First-principles data

With vdW-DF3-opt2, we obtain for Bi2CuO2Br3 [P4/nmm] a net spin moment of 0.00 Bohr magnetons per atom.